Within r²SCAN+rVV10, anatase-phase TiO2 in which 1 La and 1 Sb replace Ti atoms in a cell of 16 formula units (lowest-energy config. found, stress σ = 0, s.g. P1) (remark: not checked against measurements; functionals give different space groups) is found to have an effective coordination number of Sb of 6, a maximum atomic displacement of Sb relative to its ideal position of 0.06 angstrom, an average La bond length of 2.308 angstrom, a length of the shortest bond to any lanthanum atom of 2.233 angstrom, an effective coordination number of La of 5.8 and a maximum atomic displacement of La relative to its ideal position of 0.16 angstrom.